Simulation summary

r2SCAN predicts that neutral antisite indium on the gallium sublattice (InGa) (site 1 of 4) in InGa₄NAs₄ [Cm] (30-site supercell) has a theoretical energy gap between occupied and unoccupied states of 0.000 eV.
PBE0 gives N substituting for O (6-fold site) in BaNi2Sn2O7 [I4/mmm] (1 in 14) (remark: not the ground state) a theoretical energy gap between occupied and unoccupied states of 0.000 eV, a total spin magnetic moment of the cell of 7 μ_B and a maximum spin magnetic moment on a single atom of 1.696 μ_B.
DD-RSH-CAM predicts that a neutral vacant sulfur site (VS) (site 3 of 3) in Pb₈S₅SeTe₂ [P2/m] (32-site supercell) (remark: doubtful) has a theoretical energy gap between occupied and unoccupied states of 0.000 eV.
HSEsol predicts that Mg₆VZnO₈ [P4/mmm] has a theoretical energy gap between occupied and unoccupied states of 1.558 eV and a maximum spin magnetic moment on a single atom of 2.372 μ_B.
PBEsol gives lead substituting for tin (PbSn) in ZnSnPAs [I2₁2₁2₁] (doped with 10% lead) a theoretical energy gap between occupied and unoccupied states of 0.198 eV and a theoretical width of the largest electronic gap close to EF of 0.239 eV.
DD-RSH-CAM gives yttrium substituting for calcium (YCa) in cubic CaSiO₃ perovskite (doped with 12.5% yttrium) a theoretical energy gap between occupied and unoccupied states of 0.000 eV.
HSE06 predicts that lead substituting for indium (PbIn) (site 2 of 2) in YSc₂In₃Te₆ [C2/m] (substituted fraction x = 1/9) has a theoretical energy gap between occupied and unoccupied states of 0.000 eV.
HSE06 predicts that neutral copper in an interstitial position (Cuᵢ) in K₂CdSn [Cmcm] (32-site supercell) has a theoretical energy gap between occupied and unoccupied states of 0.000 eV.
vdW-DF3-opt2 predicts that aluminum substituting for gallium (AlGa) (site 2 of 6) in Ga₄AsSb₃ [Cm] (doped with 12.5% aluminum) has a theoretical energy gap between occupied and unoccupied states of 0.020 eV.
HSE06 gives a neutral vacant oxygen site (VO) (3-fold site) in Na₂Li₂IrO₄ [C2/m] (27-site supercell) a theoretical energy gap between occupied and unoccupied states of 1.341 eV, a total spin magnetic moment of the cell of 3 μ_B and a maximum spin magnetic moment on a single atom of 0.723 μ_B.
r²SCAN+rVV10 gives Re substituting for Mo in MoCoGa [F-43m] (1 in 8) a theoretical energy gap between occupied and unoccupied states of 0.000 eV.
optB86b-vdW predicts that Al substituting for Sn in SnGe5Si2 [I-4] (1 in 5) has a theoretical energy gap between occupied and unoccupied states of 0.000 eV.
r2SCAN gives a neutral O interstitial in CdO [P63mc] (32-atom cell) a theoretical energy gap between occupied and unoccupied states of 0.000 eV.
rVV10 gives HfZrS₃Te [P2/m] a theoretical energy gap between occupied and unoccupied states of 0.000 eV.
HSE06 predicts that indium substituting for mercury (InHg) (site 1 of 2) in Hg₂Zn₄S₅Se [P3m1] (substituted fraction x = 1/6) has a theoretical energy gap between occupied and unoccupied states of 0.000 eV.
HISS gives tungsten substituting for tin (WSn) (site 2 of 2) in Sn₂GeSiO₈ [Imm2] (substituted fraction x = 1/8) a theoretical energy gap between occupied and unoccupied states of 2.139 eV, a total spin magnetic moment of the cell of 2 μ_B and a maximum spin magnetic moment on a single atom of 1.059 μ_B.